Task: estimate the r2SCAN result for a substitutional N atom adjacent to a substitutional S atom in silicon (most favourable atomic arrangement for each defect charge).
Answer: lowest principal value of the elastic dipole (positive if it expands the crystal) (charge +1, Fermi level at the valence band top) -20.9 eV, middle principal value of the elastic dipole (positive if it expands the crystal) (charge +1, Fermi level at the valence band top) -20.9 eV and highest principal value of the elastic dipole (positive if it expands the crystal) (charge +1, Fermi level at the valence band top) 4.3 eV

Task: estimate the HSE06 result for C-site F adjacent to antisite Si on the C sublattice in 4H-silicon carbide [P6<sub>3</sub>mc] (most favourable atomic arrangement for each defect charge) (remark: not checked against measurements).
Answer: lowest principal value of the elastic dipole (positive if it expands the crystal) (charge 0) 8.7 eV, middle principal value of the elastic dipole (positive if it expands the crystal) (charge 0) 31.3 eV and highest principal value of the elastic dipole (positive if it expands the crystal) (charge 0) 47.6 eV

Q: What does r2SCAN give for In-site Ga adjacent to In-site Si in c-indium(III) oxide (most favourable atomic arrangement for each defect charge) (remark: not checked against measurements)?
A: The lowest principal value of the elastic dipole (positive if it expands the crystal) (charge +1, Fermi level at the valence band top) is -21.9 eV, the middle principal value of the elastic dipole (positive if it expands the crystal) (charge +1, Fermi level at the valence band top) is -21.4 eV and the highest principal value of the elastic dipole (positive if it expands the crystal) (charge +1, Fermi level at the valence band top) is -11.0 eV.

Q: What does DD-r2SCAN give for O-site N adjacent to Y-site Si in cubic yttria (most favourable atomic arrangement for each defect charge) (remark: not checked against measurements)?
A: The lowest principal value of the elastic dipole (positive if it expands the crystal) (charge 0) is -14.9 eV, the middle principal value of the elastic dipole (positive if it expands the crystal) (charge 0) is -13.2 eV and the highest principal value of the elastic dipole (positive if it expands the crystal) (charge 0) is -9.6 eV.